Simulation summary

1. LiVO2(TeO3) (P212121), tellurium-on-vanadium antisite: HSE06 (1+/1-) thermodynamic transition level above the valence band edge 2.17 eV, (1+/1-) thermodynamic transition level below the conduction band edge 1.85 eV
2. wurtzite aluminium antimonide, vacant antimony site, under the most favorable growth conditions for the defect: r²SCAN+rVV10 with HSE06 band edges (remark: further charges may be stable) formation energy with the Fermi level at midgap 3.19 eV
3. YSi3N5 (P212121), interstitial silicon: r²SCAN with HSE06 band edges (0/2-) thermodynamic transition level above the valence band edge 4.16 eV, (0/2-) thermodynamic transition level below the conduction band edge 0.98 eV
4. molybdenum sulfoselenide (P-6m2), nitrogen atom occupying a sulfur lattice site, under the most favorable growth conditions for the defect: r²SCAN+rVV10 with HSE06 band edges (remark: further charges may be stable) defect formation energy of the -1 charge state for EF at the valence band edge 1.89 eV